Simulation summary

DFT-LDA gives As substituting for Se (As_Se) in orthorhombic Cd2MgSSe2 [Imm2, no. 44] (1 in every 10 substituted) (remark: doubtful: it includes the strain energy of another functional's geometry) a substitution energy E_sub of 2.31 eV.
HISS gives orthorhombic AlBP2 [Pmn2_1, no. 31] a computed direct gap Eg,dir of 1.655 eV.
r²SCAN gives the (1 1 0) facet of tetragonal Mo3Ti5 [P4/mmm, no. 123] (4.5 Å thick film) a surface energy per unit area of 2.16 J m⁻².
HSE predicts that Cd substituting for Al (Cd_Al) (site 2 of 6) in monoclinic Al6GaNP6 [Cm, no. 8] (1 in every 18 substituted) has a computed maximum bandgap in the neighbourhood of the Fermi energy of 1.258 eV and a computed energy gap between occupied and unoccupied states of 0.000 eV.
HSE predicts that the (1 1 0) facet of tetragonal Nb2Ti2CN3 [P4/mmm, no. 123] (10.8 Å thick film) has a near-Fermi-level density of states (DOS, window half-width ≈ 0.2 eV) of 0.312 states/eV per atom.
HSE predicts that a neutral O interstitial (O_i) in tetragonal Ga4Zn3Sr2Ge [P-4m2, no. 115] (periodic cell with 30 atoms) has a near-Fermi-level density of states (DOS, window half-width ≈ 0.4 eV) of 0.260 states/eV per atom.
r²SCAN gives Rb2Al2SeS3 [Pm] a mixing enthalpy with respect to Ama2 RbAlS2 and Ama2 RbAlSe2 of -2.459 meV per atom.
HSE predicts that the (1 0 0) facet of tetragonal Cu5AgNi [I4mm, no. 107] (6.6 Å thick film) has a computed band gap Eg of 0.00 eV.
r²SCAN predicts that a neutral O vacancy (V_O) (site 1 of 2) in rhombohedral GaNi2GeO6 [R3, no. 146] (periodic cell with 40 atoms) has a near-Fermi-level density of states (DOS, window half-width ≈ 0.4 eV) of 0.183 states/eV per atom, a DOS spin polarization near EF of 80.27 %, a total spin magnetic moment of the cell of 12 Bohr magnetons and a highest spin moment of any atom of 1.582 Bohr magnetons.
HSE predicts that orthorhombic TaGe2 [Fmmm, no. 69] has a near-Fermi-level density of states (DOS, window half-width ≈ 0.4 eV) of 0.237 states/eV per atom.
DFT-LDA gives tetragonal Hg3CdSe4 [I-42m, no. 121] a computed band gap Eg of 0.00 eV.
r2SCAN+D3(BJ) predicts that Pb substituting for Ta in 2H-TaS2 [P63/mmc] (1 in 8) has a substitution energy E_sub of 5.25 eV.
PET-OMat-S (machine-learned potential) predicts that rhombohedral Co3Rh2Ru2 [R3m, no. 160] has a lowest optical phonon frequency at Γ (imaginary shown as negative) of 59.03 cm⁻¹.
r²SCAN predicts that Cl substituting for O (next to 2 Cu) in Ca2CuO3 [Immm] (1 in 15) has a unit cell dimension a of 3.339 Å, a b of 3.926 Å, a cell length c of 12.16 Å, an average nearest-neighbor distance at the 2-coordinate dopant site of 2.219 Å and a change in cell volume per atom of 6.803 %.
r²SCAN gives a neutral Co-on-Rh antisite defect (Co_Rh) in rhombohedral CoRh3La8 [R-3m, no. 166] (periodic cell with 24 atoms) a near-Fermi-level density of states (DOS, window half-width ≈ 0.4 eV) of 0.938 states/eV per atom.
TASK gives the (11-20) facet of rhombohedral LaCa2N2 [R-3m, no. 166] (5.5 Å thick film) a work function of 1.72 eV.